{"compound": "Co", "space_group": "P63/mmc", "system": "cleavage through a sheet of Re on Co sites in the (0001) plane, 4.78 Re per nm² or 1 per 4 primitive cells of the plane, neutral cell, cut between atomic planes 1.98 Å apart", "method": "DFT (PBEsol)", "cohesive stress at a rigid separation of 0.25 Å [GPa]": 30.6, "cohesive stress at a rigid separation of 0.45 Å [GPa]": 37.7, "cohesive stress at a rigid separation of 0.54 Å [GPa]": 38.4, "cohesive stress at a rigid separation of 0.65 Å [GPa]": 37.5, "cohesive stress at a rigid separation of 0.9 Å [GPa]": 32.3, "cohesive stress at a rigid separation of 1.4 Å [GPa]": 19.0}
{"compound": "Si", "space_group": "Fd-3m", "system": "(111) cleavage with Al replacing Si atoms at the fracture plane, Al coverage 1.95 atoms nm⁻² or 1 per 4 primitive 1×1 cells, no net cell charge, cleavage through a 2.36 Å interlayer gap", "method": "DFT (r2SCAN)", "cohesive stress at a rigid separation of 0.25 Å [GPa]": 16.1, "cohesive stress at a rigid separation of 0.45 Å [GPa]": 20.3, "cohesive stress at a rigid separation of 0.6 Å [GPa]": 21.0, "cohesive stress at a rigid separation of 0.65 Å [GPa]": 21.0, "cohesive stress at a rigid separation of 0.9 Å [GPa]": 19.4, "cohesive stress at a rigid separation of 1.4 Å [GPa]": 13.9}
{"compound": "Cu", "space_group": "Fm-3m", "system": "(111) cleavage with La replacing Cu atoms at the fracture plane, La coverage 4.52 atoms nm⁻² or 1 per 4 primitive 1×1 cells, no net cell charge, cleavage through a 2.06 Å interlayer gap", "method": "DFT (r2SCAN)", "remark": "the guests by themselves already part the crystal", "cohesive stress at a rigid separation of 0.25 Å [GPa]": 4.63, "cohesive stress at a rigid separation of 0.45 Å [GPa]": 6.40, "cohesive stress at a rigid separation of 0.65 Å [GPa]": 7.13, "cohesive stress at a rigid separation of 0.79 Å [GPa]": 7.24, "cohesive stress at a rigid separation of 0.9 Å [GPa]": 7.19, "cohesive stress at a rigid separation of 1.4 Å [GPa]": 6.16}
{"compound": "Al", "space_group": "Fm-3m", "system": "(111) cleavage with Sc replacing Al atoms at the fracture plane, Sc coverage 3.63 atoms nm⁻² or 1 per 4 primitive 1×1 cells, no net cell charge, cleavage through a 2.30 Å interlayer gap", "method": "DFT (r2SCAN)", "cohesive stress at a rigid separation of 0.25 Å [GPa]": 10.6, "cohesive stress at a rigid separation of 0.45 Å [GPa]": 13.4, "cohesive stress at a rigid separation of 0.51 Å [GPa]": 13.5, "cohesive stress at a rigid separation of 0.65 Å [GPa]": 13.0, "cohesive stress at a rigid separation of 0.9 Å [GPa]": 10.8, "cohesive stress at a rigid separation of 1.4 Å [GPa]": 6.51}